Calculated properties

vacuum-separated Hf0.5Zr0.5O2 (101) slab containing 8 cation planes and constructed from the non-centrosymmetric orthorhombic structure (space group Pca2_1), polar axis c, Hf and Zr in alternate planes, with 3 × (O added as a peroxide) on each face per 37 Å² cell by r²SCAN+rVV10 (remark: not checked against measurements) → mean bond length of peroxide O bound to 3 cations (at the polarization's negative face) 2.17 Å, mean Bader charge of peroxide O bound to 3 cations (at the polarization's negative face) -0.79 e